First-principles data

monoclinic HgCu2Cs2Cl6 (C2/m, no. 12) by r²SCAN + SOC -> energy separation of the spin-split valence bands 0.00 meV, valence-band spin-splitting constant 0.00 eV Å, CB spin splitting 0.00 meV, k-linear conduction-band spin-splitting coefficient 0.00 eV Å